Computed values

1. In3O6Rh [#206]: HSE06 theoretical least direct gap 2.49 eV